Simulation summary

AlB3N4 in Pm was studied in rev-vdW-DF2, where its electron effective mass equals 0.67 m_e.